Calculated properties

r²SCAN predicts that the recoil ejection of F from the surface of fluorine-modified reconstructed m-HfO2(001), with O replaced by 2 F (8.5 per 100 Å²) (F recoil perpendicular to and away from the surface, site 2.54 Å below the outermost atom, 3 F–Hf surface bonds, cell area 1.06 nm², 0 K) has a mean length of its F-Hf bonds to the surface (before the kick) of 2.27 Å, a Bader charge of the kicked F (before the kick) of -0.79 e and a mean Bader charge of the Hf bonded to it (before the kick) of 2.71 e.